Simulation summary

formula & system & theory & remark & result \\
\hline
isolated slab with 8 metal-atom layers built from bulk ferroelectric Pca21 Hf$_{0.5}$Zr$_{0.5}$O$_2$ in the (101) orientation & polar axis c, Hf and Zr in alternate planes, at -1.5% biaxial strain, bare, faces named by its polarization as cut & r2SCAN+rVV10 & not checked against measurements; the film left that phase as it relaxed, and what it became depends on the search & mean bond length of O bound to 2 cations (at the polarization's positive face) 2.02 Å; mean Bader charge of O bound to 2 cations (at the polarization's positive face) -1.26 e; mean bond length of O bound to 3 cations (at the polarization's positive face) 2.10 Å; mean Bader charge of O bound to 3 cations (at the polarization's positive face) -1.31 e \\
a free-standing (001) film of 3 cation layers cut from polar orthorhombic (Pca21) HfO2 & polar axis c, 1×2 cell, with 1 × (O²⁻ added on the positive face and O²⁻ taken off on the negative face) per 52 Å² cell & r2SCAN+rVV10 & not checked against measurements; it may have no barrier to the lower form; only metastable & mean bond length of O bound to 2 cations (at the polarization's negative face) 2.00 Å; mean Bader charge of O bound to 2 cations (at the polarization's negative face) -1.23 e; mean bond length of O bound to 3 cations (at the polarization's negative face) 2.16 Å; mean Bader charge of O bound to 3 cations (at the polarization's negative face) -1.33 e; mean bond length of O bound to 4 cations (at the polarization's negative face) 2.18 Å; mean Bader charge of O bound to 4 cations (at the polarization's negative face) -1.35 e \\
unsupported 8-cation-layer ZrO$_2$ (011) slab cleaved from the monoclinic P21/c phase & bare & r2SCAN+rVV10 & not checked against measurements & mean bond length of O bound to 2 cations (at the surface) 1.98 Å; mean Bader charge of O bound to 2 cations (at the surface) -1.21 e; mean bond length of O bound to 3 cations (at the surface) 2.14 Å; mean Bader charge of O bound to 3 cations (at the surface) -1.33 e \\